2H-molybdenum(IV) selenide [#194], tantalum substituting for molybdenum (TaMo)
functional: r2SCAN+rVV10 with HSE06 band edges
remark: The perfect crystal gains by a distortion that a defect or a carrier set off in another calculation, so it is probably unstable at 0 K, and these numbers are for the undistorted form
acceptor ionization energy (0/-): 0.09 eV
trap depth Ec − Et (0/-): 1.39 eV

Mn3As2 [C2/m], (010) surface, ending in Mn3As2 over Mn3As2
functional: DFT-r2SCAN
work function: 4.31 eV

w-aluminium nitride, silicon substituting for aluminum (SiAl)
functional: DFT-HSE06
metastable acceptor ionization energy (0/-): 5.40 eV
metastable trap depth Ec − Et (0/-): 0.20 eV

β-hafnium molybdate
functional: r2SCAN with HSE06 band edges
p-type pinning level above the valence band edge: 1.90 eV